DFT results

Compound; Space group; Case; Method; Remark; Result
Si–O bond cleavage in Si(OH)₂F-OSiH₃ (a cluster model of SiO₂) by HF₂⁻ in aqueous solution; -; 1 further explicit water, etchant at 1 mol/L, associative path; PBE0-D3(BJ)/SMD//B3LYP-D4; "this method missed its lab check; with so few waters the barrier may be far off"; "Gibbs energy of activation at 25 °C taken as the largest increase from the reactants or any preceding minimum 36.9 kJ/mol; log10 k (Eyring, per bond, k in s⁻¹, 25 °C, 1 M etchant) 6.3"
Ga3AlP4; P-43m; C on P's site, an ordered alloy; hybrid DFT (HSE06); not checked against measurements; "q_max (stable charge states) 0.00 e; lower limit of the stable charge states -1 e"
substitutional Ni impurity at a lattice site 2.2 Å beneath the (0001) surface of Ti; -; -; rev-vdW-DF2; magnetic, but relaxed without spin; "h_Ni above the clean-surface top atomic plane -2.36 Å; Ni off-centering distance 0.20 Å; Ni–Ti nearest-neighbour distance 2.46 Å; Bader effective charge of Ni -1.62 e; maximum host-atom displacement 0.51 Å"
the aqueous cleavage of the Si-N bond of SiF3-NHSiH3 (a cluster model of silicon nitride) by H3PO4; -; 1 further explicit water, etchant at 1 mol/L, associative path; ωB97M-V/C-PCM//B3LYP-D4; "this method missed its lab check; the change with temperature is unreliable; ωB97M-V's Si-N barriers are far below those from measured etch rates"; "log10 k (Eyring, per bond, k in s⁻¹, 80 °C, 1 M etchant) 6.3; log10 k (Eyring, per bond, k in s⁻¹, 160 °C, 1 M etchant) 6.4"
monoclinic HfO2; P21/c; Ti on Hf's site next to Y on Hf's site, charge 0, spin 1/2, about C1 symmetry, nucleus: Ti with 6 O at 1.84 to 2.15 Å, part of the defect, 2.79 Å from the atom with the most spin; r2SCAN on HSE06 geometries; "not checked against measurements; a lower, rearranged state exists"; ⁴⁷Ti QCC -16.7 MHz
OH-terminated amorphous InGaZnO₄ (6.9 OH nm⁻²); -; band of the bend of OH bonded to Ga and In (one mode per cell) at the reacting site before the step O-H* + SiH3(NiPr2) → O-SiH3* + HNiPr2, 1.2 nm² cell; DFT (PBEsol); "not checked against measurements; one small patch, and a learned potential made the glass"; absolute IR intensity A per cell (E-field perpendicular to the surface) 6.5 km/mol
monoclinic zirconia; P2₁/c; lanthanum–fluorine defect pair (La_Zr–Fᵢ), in its lowest form at each charge; DD-r2SCAN; not checked against measurements; "minimum principal component of the elastic dipole tensor, charge state -2, Fermi level at the valence band maximum (positive for expansion) 17.2 eV; middle principal elastic dipole moment at charge -2, Fermi level at VBM (sign convention: positive expands the crystal) 20.3 eV; largest elastic dipole eigenvalue at charge -2, Fermi energy at the valence-band maximum (positive if the lattice expands) 28.2 eV"
amorphous In-Ga oxide (In:Ga = 1:1); -; "Ga atom (bonded to 4 O; 2.73 Å from the defect) at interstitial H (charge -1; as a hydroxyl; nearest metals Ga at 2.3 Å, In at 2.6 Å, In at 2.7 Å, Ga at 2.7 Å and Ga at 2.7 Å)"; DFT (r2SCAN); "such values missed their lab check; a learned potential made the glass; metals trap two of the electrons, and in HSE06 such forms are almost never as stable as charge +1; includes a lasting rearrangement of the glass"; "nuclear quadrupole coupling constant C_Q of ⁷¹Ga 23.9 MHz; quadrupole asymmetry parameter η 0.76"
HZO; P-1; gold in an interstitial position (Auᵢ), an ordered alloy; r2SCAN with HSE06 band edges; "a lower state may be missing; spin-orbit coupling matters here, and is left out; less sure for a partly filled d or f shell; the carriers may be the host's own; the host's gap may be too narrow"; "(+/-) CTL above the VBM 3.64 eV; (+/-) CTL below the CBM 1.74 eV"
α-AlF3(01-12) at its fivefold site; -; ligand transfer F* + SiCl2(CH3)2 → Cl* + SiFCl(CH3)2, which hands Cl to a top Al atom (originally bonded to 5 F), 1.92 nm² cell; RPBE//r2SCAN+rVV10; "not checked against measurements; the ligand ends on another atom"; ΔEr from the lowest-energy bound state found to the separated products 0.46 eV
beta-Ga2O3; C2/m; S on O's site next to a vacancy of O, charge +1, spin 1/2, on the O site with 3 Ga at a mean 1.91 Å and the O site with 3 Ga at a mean 1.91 Å, about C1 symmetry, nucleus: Ga with 5 O at 1.90 to 2.05 Å, 3.43 Å from the atom with the most spin; hybrid DFT (HSE06); "this charge is never the stable one; the isotropic part lacks core polarization"; "A_iso(⁶⁹Ga) 207 MHz; dipolar hyperfine coupling T(⁶⁹Ga) (A∥ = A_iso + 2T) 13.2 MHz"
reaction Ru(CH2CHCHCH2)(PhEt)* → Ru(PhEt)* + CH2CHCHCH2* on Ru(0001) precovered with 7.5 O per nm²; -; 1.59 nm² cell, PhEt: ethylbenzene; harmonic transition-state theory on RPBE//rev-vdW-DF2; "an adsorbate's ring lies on the surface, and has nearly left its metal; an adsorbed state may be short-lived; the barrier may be far too high, as the path may not begin at the reactant's lowest pose; DFT didn't follow the whole path; the saddle is mainly another motion than the bond's breaking; may be too fast, as any rise to the separated fragments isn't counted; the reactant is unbound in this method, so this means little"; "base-10 logarithm of the forward reaction rate constant in s⁻¹ at 200 °C -5.4; base-10 logarithm of the forward reaction rate constant in s⁻¹ at 300 °C -1.8; base-10 logarithm of the forward reaction rate constant in s⁻¹ at 400 °C 0.8"
aqueous oxidation of the Ge-Ge bond of GeH3-GeH3 (a cluster model of germanium) by ClO⁻; -; 3 further explicit waters, etchant at 1 mol/L, one-step oxidation; B3LYP-D4/C-PCM; "this method missed its lab check; only the oxidant's O transfer was searched, and its Cl transfer may be much faster; ωB97M-V's barriers for Ge and SiGe are far above those from measured etch rates"; free energy rise between the two structures that determine the ωB97M-V barrier (25 °C) 112.0 kJ/mol
Ge₄SeS₃; P-1; platinum on the germanium site (Pt_Ge), an ordered alloy, on the 2i site with 2 S + 1 Se neighbours at a mean 2.48 Å; hybrid DFT (HSE06); a further charge may be stable; lower limit of the stable charge states -2 e
monolayer SnSSe on monolayer SnS₂, Se-Sn-S from the bottom, in AbC AbC stacking; -; sites lettered from the bottom, anions in capitals, strained to a common lattice; rev-vdW-DF2 with spin-orbit coupling; not checked against measurements; calculated band gap 0.53 eV
tantalum nitride; P-6m2; rhodium on the nitrogen site (Rh_N); DFT (r2SCAN); -; "net Bader charge of rhodium -1.09 e; local magnetic moment on Rh 0 μB; trace of the relaxation volume tensor 15.3 Å^3; shortest Rh-Ta interatomic distance 2.38 Å; shortest Rh-N interatomic distance 2.94 Å"